Calculated properties

surface reaction CNH2_ads → NH2_ads + C_ads over W(110); r2SCAN+rVV10//rev-vdW-DF2 (remark: the same calculation in rev-vdW-DF2 missed its lab check); Ea from the adsorbed reactant 0.95 eV
4H-SiC (No. 186), copper substituting for silicon, on the hexagonal site of Si, net spin 1 μB at charge -2 and 0 μB at charge -3; DD-r2SCAN (remark: such values missed their lab check); lattice relaxation energy in charge state -2, starting from the relaxed structure of charge state -3 0.26 eV; Huang-Rhys parameter for charge state -2, from the relaxed geometry of charge state -3 3.1; effective vibrational quantum ħΩ at charge -2 along the generalized coordinate Q between charge states -2 and -3 73 meV; lattice relaxation energy in charge state -3, starting from the relaxed structure of charge state -2 0.26 eV; Huang-Rhys parameter for charge state -3, from the relaxed geometry of charge state -2 3.0; effective vibrational quantum ħΩ at charge -3 along the generalized coordinate Q between charge states -2 and -3 74 meV
diamond cubic Si, germanium-vacancy complex, charge +1, spin 1/2, about Cs symmetry, nucleus: Si with 3 Si at 2.34 Å, with the most spin; DD-PBE0 on HSE06 geometries (remark: sensitive to the k-mesh; rough, as it's sensitive to the k-mesh; the isotropic part lacks core polarization); Si-29 contact hyperfine constant -308 MHz; silicon-29 dipolar hyperfine coupling constant (A∥ − A_iso)/2 -51.3 MHz
Ge-I, substitutional niobium, net spin 1 μB at charge 0 and 2 μB at charge -1; HISS (remark: such values missed their lab check); emission FWHM at 0 K for electron capture in charge state 0 0.06 eV; free-to-bound emission linewidth at 0 K (hole capture in charge state -1) 0.06 eV
V_O with added N near the a-Al2O3/a-SiO2 interface, 1.2 Å into the amorphous Al2O3 from interface 1; HSE06 (remark: one site in one model; one charge is only metastable; the glass itself may hold the carrier; includes a wider rearrangement of the stack; this method missed its lab check); ε(+3/+2) − E_VBM, a-Al2O3 -0.03 eV
Rh(CH2CHCH2)3 adsorbed on Rh(111) already carrying 5.1 O adatoms per square nanometre, 1.57 nm² cell; rev-vdW-DF2 (remark: this method missed its lab check on clean surfaces; it may split as it lands); E_ads − E_ads(clean surface), positive if weaker -0.02 eV
amorphous In-Ga-Zn-O (In:Ga:Zn = 2:1:1), O atom (bonded to 2 In and 1 Zn; 3.20 Å from the defect) at an O vacancy (charge +2; the missing O was bonded to 2 In, 1 Ga and 1 Zn; nearest metals In at 2.1 Å, Zn at 2.4 Å, Ga at 2.4 Å, In at 2.7 Å and In at 3.5 Å); r2SCAN (remark: not checked against measurements; a learned potential made the glass; the structure isn't a minimum in HSE06; without the cell's charged background, about 0.2 eV higher per unit of positive charge; with the core hole its sign may differ); initial-state chemical shift of the O 1s binding energy from its mean in the defect-free film 0.10 eV; initial-state O 1s core-level shift (CLS) from the same atom's binding energy in the pristine structure 0.30 eV
isolated Mn atom on substrate-free 1T-PtSe2 single layer with a cross-layer Se vacancy pair on nearest-neighbour top and bottom sites; rev-vdW-DF2 on r2SCAN+rVV10 geometries (remark: the same calculation in r2SCAN+rVV10 missed its lab check; a lower state that displaces an atom of the sheet isn't counted); binding strength at the deepest site, measured from the isolated atom (positive if bound) 4.03 eV; ΔE_min (ref. adatom on pristine sheet) -2.12 eV
gaseous trifluoroiodomethane (CF3I), C atom (bonded to 3 F and I), isolated molecule; RPBE ΔSCF on r2SCAN+rVV10 geometries; vacuum-referenced C 1s core-level binding energy calibrated against one experimental peak 298.63 eV; C 1s CLS relative to C coordinated to 4 H in an isolated CH4 molecule 7.79 eV
Cp-covered Mo3Si(110) surface terminated by Si, 2.03 nm² cell; rev-vdW-DF2; WF at 3.9 per nm² 4.00 eV; adsorbate Bader charge, averaged over the adlayer, at 3.9 adsorbates/nm² -0.92 e; WF at 4.4 per nm² 4.21 eV; adsorbate Bader charge, averaged over the adlayer, at 4.4 adsorbates/nm² -0.76 e; WF at 4.9 per nm² 4.07 eV; adsorbate Bader charge, averaged over the adlayer, at 4.9 adsorbates/nm² -0.67 e
bond-breaking step NH3* → NH2* + H* on fluorine-precovered molybdenum (110), 7.1 F nm⁻², 1.12 nm² cell; r2SCAN+rVV10//rev-vdW-DF2 (remark: not checked against measurements); reaction energy for separately adsorbed reactants and products -0.50 eV
rock salt LuS; r2SCAN + SOC (remark: not checked against measurements; the phonons aren't converged); dimensionless electron–phonon coupling λel-ph 0.906; λtr 1.34; Allen-Dynes logarithmic average phonon frequency 9.80 meV
N on O's site in amorphous In2O3, at an O site originally bonded to In at 2.06 Å, In at 2.08 Å, In at 2.19 Å, In at 2.24 Å; HSE06 (remark: a learned potential made the glass; not checked against measurements, and a related check on crystals missed; the RPA puts such levels lower in energy; one site in one model); trap depth Ec − Et (1+/1-) 0.52 eV
trigonal Ta2N (No. 164), random distribution of O on the N sublattice, 12.1 per 100 lattice sites, or 36% of the N sites, atoms at rest, averaged over directions; r2SCAN + Kubo-Greenwood on PBEsol geometries (remark: not checked against measurements; the extrapolation to zero broadening is over 20% unsure; a cell changed shape, which a film might not allow); residual resistivity ρ0 19.6 μΩ-cm; residual resistivity per unit defect concentration 1.6 μΩ cm per % of sites
m-HfO2, tungsten substituting for hafnium complexed with an interstitial hydrogen atom, in its lowest form at each charge; DD-r2SCAN (remark: the supercell may bias an open shell's anisotropy; not checked against measurements); dE_f/dε_∥ ((001) biaxial strain, tension positive, charge state +1, EF = E_VBM) 15 meV/%; strain sensitivity of the charged-state formation energy at the VBM, q = +1, uniaxial tensile stress along [100], signed per unit tensile strain 27 meV/%
gas-phase dissociative ionization e⁻ + RhCp(PMe3) → Rh(PMe3)⁺ + Cp + 2 e⁻; B2GP-PLYP-D3(BJ)//ωB97X-D3(BJ) (remark: not checked against measurements; a ground state's spin is unsure); 0 K thermochemical limit for the reaction 9.22 eV